Calculated properties

We ran r²SCAN on r²SCAN+rVV10 geometries on a surface Zr atom (bonded to 6 O, and to N of the adsorbate; 1.3 Å below the adsorbate-free surface's top heavy atom) beside intact adsorbed NMe3 on bare (-111) surface of monoclinic ZrO2 (at a coverage of 0.75/nm²) and found that its Bader effective charge of zirconium in the ground state is 2.63 e and its final-state Bader charge of Zr, including the core-hole charge is 2.65 e. We ran r²SCAN on r²SCAN+rVV10 geometries on a Zr atom (in Cl3Zr; bonded to 3 Cl, and to 2 Si of the surface) of reacted ZrCl4 (split into Cl3Zr (on Si) and Cl (on Si)) on bare Si(111), with adatoms and rest atoms (2×2) (coverage 0.65 per nm²) (remark: the real surface's full reconstruction is left out; other products may be lower; less sure, as electrons probably drifted into a level that the hole pulls down) and found that its final-state Bader charge of Zr, including the core-hole charge is 1.79 e and its Bader electrons gained by the adsorbate upon core-hole creation (overestimates the charge transfer) is 0.82.